First-principles data

Compound  Space group  Functional  Result
Cr4OF11  P1  r2SCAN+U  atomic volume 11.4 A^3/atom
ZnCuCa2  R3m  r2SCAN+rVV10  unscreened Drude plasma energy 5.18 eV; minimum unscreened plasma energy over polarizations 4.88 eV; lowest plasmon frequency 10.10 eV; −ε′/ε″ (633 nm) 2.1; percentage of solar radiation absorbed by an opaque slab 23 %; visible transmittance T_vis at a film thickness of 10 nm 57 %